rev-vdW-DF2 run on B6P3AsSb2 [Cm], neutral As interstitial, 36-atom cell, from the pure elements (remark: doubtful: it includes the strain energy of another functional's geometry) finished: formation energy = 6.3 eV